Calculated properties

| crystal | symmetry | system | functional | IP [eV] |
|---|---|---|---|---|
| (110)-oriented ordered PbTe$_{0.5}$Se$_{0.5}$ surface | Pmc2$_{1}$ | film 9.6 angstroms in thickness | LDA | 4.8 |
| (11-20)-oriented BiAl3AsSb surface | #156 | film thickness 8.6 Å | HSE06 | 5.1 |